formula & symmetry & system & method & remark & result \\
\hline
amorphous In-Ga-Zn-O (In:Ga:Zn = 1:4:1) & - & O atom (bonded to 2 In and 2 Ga; to 1 In and 2 Ga without the defect; 3.11 Å from the defect) at interstitial H (charge -1; as H on metal; nearest metals Ga at 1.8 Å, In at 1.9 Å, Ga at 2.8 Å, Ga at 3.0 Å and Zn at 3.2 Å) & r2SCAN & such values missed their lab check; a learned potential made the glass; usually not the lowest form at this charge & ¹⁷O C_Q 3.11 MHz; EFG asymmetry parameter η 0.64 \\
cubic trinickel silicide & No. 221 & migration of the palladium interstitial & optB86b-vdW on r2SCAN geometries & not checked against measurements & activation energy for migration in three dimensions 1.34 eV; solution energy at the highest saddle point, relative to bulk Pd 4.82 eV \\
hexagonal vanadium aluminium carbide & No. 194 & cadmium atom occupying a vanadium lattice site & PBEsol on r2SCAN geometries & not checked against measurements & solution energy of Cd relative to bulk Cd and bulk V 3.95 eV \\
β-Si3N4(0001) with 6.0 OH/nm² and 6.0 NH/nm² & - & band of the O-H stretch of hydrogen-bonded OH bonded to Si (4 modes per cell) at the reacting site before the step O-H* + Hf(NMe2)4 → O-Hf(NMe2)3* + HNMe2, 1.5 nm² cell & PBEsol & - & mean bond length ⟨r⟩ of the stretching bonds 0.995 angstrom \\
amorphous In-Zn mixed oxide with a molar In-to-Zn ratio of 5:1 & - & O atom (neighbours In at 2.05 Å (which has 4 O), In at 2.15 Å (5 O), In at 2.25 Å (5 O), In at 2.38 Å (6 O); 2.63 Å from the defect) at an O vacancy (charge +2; the missing O was bonded to 2 In and 2 Zn; nearest metals Zn at 2.3 Å, In at 2.4 Å, In at 2.4 Å, Zn at 2.7 Å and In at 3.8 Å) & r2SCAN with a full core hole & such values missed their lab check; a learned potential made the glass & oxygen K-edge absorption threshold shift ΔE relative to the same atom in the absence of the defect -0.41 eV; O K-edge absorption centroid shift relative to the same atom without the defect -0.23 eV \\
amorphous In-Ga-Zn-O (In:Ga:Zn = 1:2:1) & - & O atom (bonded to 1 Ga and 3 Zn; 3.26 Å from the defect) at an O vacancy (charge 0; the missing O was bonded to 2 Ga and 2 Zn; nearest metals Ga at 1.3 Å, Zn at 1.8 Å, Zn at 2.0 Å, Ga at 2.4 Å and Ga at 3.2 Å) & HSE06 on r2SCAN geometries & such values missed their lab check; a learned potential made the glass; includes a lasting rearrangement of the glass & ¹⁷O C_Q -3.17 MHz \\
aqueous cleavage of the Ge-Ge bond of Ge(OGeH3)2(GeH3)-GeH3 (a cluster model of germanium under its native oxide) by water & - & 3 further explicit waters, in pure water, associative path & LC-ωPBE-D3(BJ)/SMD//B3LYP-D4 & this method missed its lab check & relative Gibbs energy of the pre-reactive complex (25 °C, separated reactants as zero) 11.0 kJ mol⁻¹; Gibbs energy change from the separated reactants to the first intermediate (adduct) at 25 °C 102.2 kJ mol⁻¹; ΔG(separated reactants → TS2) for Ge–Ge bond cleavage at 25 °C 150.2 kJ mol⁻¹; second-intermediate free energy referenced to the free reactants (bond broken, entering group bonded to the centre, 25 °C) 139.8 kJ mol⁻¹; ΔG of the product complex vs. separated reactants (25 °C) -2.2 kJ mol⁻¹ \\
amorphous In-Ga-Zn oxide (In:Ga:Zn = 1:1:4) & - & O atom (bonded to 2 In and 2 Zn; 2.88 Å from the defect) at an O vacancy holding one H (charge +1; as H on metal; the missing O was bonded to 2 In and 2 Zn; nearest metals In at 1.9 Å, Zn at 2.0 Å, Zn at 2.2 Å, In at 3.0 Å and Ga at 3.0 Å) & r2SCAN & such values missed their lab check; a learned potential made the glass & ¹⁷O C_Q 2.02 MHz; EFG asymmetry parameter η 0.66 \\
O diffusion along the Σ9 (221)[1-10] symmetric tilt grain boundary in fcc Au & - & - & PBEsol & the same calculation in r2SCAN missed its lab check & energy of the segregated solute minus that at its most stable site in bulk Au -0.55 eV \\
clean AlN(10-10) slab & - & surface N atom (bonded to 2 Al, and to Mo of the adsorbate; 0.2 Å above the adsorbate-free surface's top heavy atom) beside reacted MoF6 (split into F4Mo (on Al and N) and 2 × F (on Al)), coverage 1.08 per nm² & r2SCAN on r2SCAN+rVV10 geometries & other products may be lower; less sure, as electrons probably drifted into a level that the hole pulls down & Bader charge on N in the core-hole state, including the charge of the hole -1.21 e \\
reaction Mo((CH3)3CN)2Cl2* → Mo((CH3)3CN)Cl2* + (CH3)3CN* on Mo(110) precovered with 11.4 O per nm² & - & 1.75 nm² cell & optB88-vdW//rev-vdW-DF2 & the same calculation in rev-vdW-DF2 missed its lab check on clean surfaces' barriers; the layer rearranges into a higher form than its reference, and a lower one may exist; it may split as it lands; the layer has a lower arrangement that the search missed & forward activation barrier from the adsorbed reactant 0.81 eV \\
reaction Rh(CH2CHCH2)(CO)2* → Rh(CH2CHCH)(CO)2* + H* on Si-terminated MnP-type RhSi(011) (axes b < a < c) precovered with 12.6 H per nm² & - & 1.58 nm² cell & harmonic transition-state theory on RPBE//rev-vdW-DF2 & the layer rearranges into a higher form than its reference, and a lower one may exist; may be too fast, as any rise to the separated fragments isn't counted; the reactant is unbound in this method, so this means little & log10 of the forward rate constant in s⁻¹ at 200 °C -5.6; log10 of the forward rate constant in s⁻¹ at 300 °C -2.2; log10 of the forward rate constant in s⁻¹ at 400 °C 0.2 \\
amorphous In-Ga-Zn-O (In:Ga:Zn = 2:1:2) & - & O atom (bonded to 2 In and 1 Ga; 3.61 Å from the defect) at an O vacancy with one H 2.2 Å away (charge -1; as H on metal; the missing O was bonded to 2 In and 1 Zn; the metals nearest to the vacant site are Zn at 1.7 Å, In at 2.0 Å, In at 2.4 Å, Zn at 2.9 Å and Ga at 3.5 Å) & r2SCAN & not checked against measurements; a learned potential made the glass; metals trap two of the electrons, and in HSE06 such forms are almost never as stable as charge +1; without the cell's charged background, about 0.2 eV higher per unit of positive charge; with the core hole its sign may differ & O 1s BE shift (initial state only) vs. mean O BE of the defect-free film 0.05 eV; change in the atom's initial-state O 1s binding energy on introducing the defect 0.22 eV \\
amorphous HfO2 bearing 6.7 fluorine atoms per square nanometer & - & surface Hf atom (bonded to 3 O and 3 F, and to O of the adsorbate; 2.7 Å below the adsorbate-free surface's top heavy atom) beside intact adsorbed EtOH, coverage 0.84 per nm² & r2SCAN on r2SCAN+rVV10 geometries & one small patch, and a learned potential made the glass; the surface is metastable, as it has a lower form; a bond of the surface opens & ground-state Bader charge of Hf 2.70 e; Bader charge on Hf in the core-hole state, including the charge of the hole 2.87 e \\
hydroxylated (-111) surface of monoclinic ZrO2 with 4.5 bridging OH groups per nm² & - & C atom (in C7H10NZr; bonded to 2 H, N and Zr) of the adsorbed product of the step O-Zr(C5H5)(NMe2)2* → O-Zr(C5H5)(NMeCH2)* + HNMe2 (earlier: ZrCp(NMe2)3 binds at O-H and loses NMe2 as HNMe2), coverage 0.75 per nm² & HSE06 ΔSCF on r2SCAN+rVV10 geometries & its lab check passed, but had no case like this; the product may have lower forms & BE(C 1s) relative to E_vac of the surface prior to adsorption (single-line experimental calibration) 288.06 eV \\
amorphous In-Ga mixed oxide with a molar In-to-Ga ratio of 3:1 & - & In atom (bonded to 5 O; 2.85 Å from the defect) at interstitial H (charge -1; as a hydroxyl; nearest metals In at 2.6 Å, In at 2.6 Å, In at 2.9 Å, In at 3.2 Å and In at 3.5 Å) & HSE06 on r2SCAN geometries & such values missed their lab check, which had only other elements; a learned potential made the glass; metals trap two of the electrons, and in HSE06 such forms are almost never as stable as charge +1; the sign means little, as η is near 1 & C_Q(¹¹⁵In) 261 MHz \\
alpha-cristobalite SiO2 (101) surface carrying 4.9 × 10¹⁴ single silanols/cm² & - & band of the C-C stretch of CH3 bonded to C (one mode per cell) at the reacting site after the step O-MoCl4* + AlEt3 → O-MoEtCl3* + AlEt2Cl (earlier: MoCl5 binds at O-H and loses Cl as HCl), 1.6 nm² cell & rev-vdW-DF2 & the product may have lower forms & mean bond length ⟨r⟩ of the stretching bonds 1.529 angstrom \\
cubic titanium monocarbide & No. 225 & vacancy-assisted iron migration, on C's site, paired with a vacancy of C & optB86b-vdW on r2SCAN geometries & - & μ(Fe) at the transition state 0 μB \\
La2O3(0001) (hexagonal phase, clean surface) & - & F atom (bonded to 3 La of the surface) of reacted ClF3 (split into ClF (on La) and 2 × F (on La)), coverage 0.83 per nm² & r2SCAN+rVV10 & other products may be lower & shortest F–La bond length to the surface 2.39 angstrom; longest adsorbate–surface F–La bond 2.77 angstrom; z coordinate relative to the highest non-hydrogen atom of the slab without adsorbate 0.7 angstrom \\
gas-phase dissociation ScCl2(NEt2)⁺ → ScCl(NEt2) + Cl⁺ & - & - & ωB97M-V//ωB97X-D3(BJ) & not checked against measurements & dissociation energy D_0 10.47 eV \\
bare TiSi2 (001) substrate (C54 phase) & - & surface Ti atom (bonded to 7 Si, and to O of the adsorbate; level with the adsorbate-free surface's top heavy atom; one of 2 alike) beside intact adsorbed Mo(CO)6, coverage 0.64 per nm² & PBEsol ΔSCF on r2SCAN+rVV10 geometries & its lab check passed, but had no case like this; the thin slab distorts; the surface is metastable, as it has a lower form; its calibration, in a metal, may not carry over; at best metastable, as a reacted form is lower & Ti 2p3/2 core-level binding energy relative to E_F (calibrated against one experimental peak) 453.98 eV \\
atomic Cl adsorbed on Si-terminated NbSi2(10-12) precovered with 5.2 Cl per nm² & - & 1.53 nm² cell & RPBE//rev-vdW-DF2 & the same calculation in rev-vdW-DF2 missed its lab check on clean surfaces & adsorption energy E_ads (negative = bound) -3.11 eV; adsorption energy difference from the bare surface (positive if weaker) 0.11 eV \\
a free-standing (111) film of 6 cation layers cut from polar orthorhombic (Pca21) Hf0.5Zr0.5O2 & - & polar axis c, Hf and Zr in alternate planes, with 1 × (OH⁻ added on the positive face and H⁺ added on the negative face), doped with 2 La for Hf and 1 O vacancy per 45 Å² cell, dopants in the outermost cation layer at the polarization's positive face & one-shot HSE06 on r2SCAN+rVV10 orbitals and geometries & not checked against measurements & solution energy (hexagonal La2O3 consumed, monoclinic HfO2 formed) -1.112 eV per La \\
InN(0001) surface with spectator H adatoms away from the reaction site & - & reaction AlCH3(g) + NH2* → NH(AlH(CH3))* (insertion in a surface bond) at a surface In atom, H on three top atoms in four, a neighbouring In bears H, 1.30 nm² cell & HSE06-D3(BJ)//r2SCAN+rVV10 & not checked against measurements; its electronic state is in doubt; the path was followed in a higher electronic state; the surface has already gained unpaired spins; the surface rearranged as it relaxed & activation barrier relative to the adsorbed state 1.55 eV \\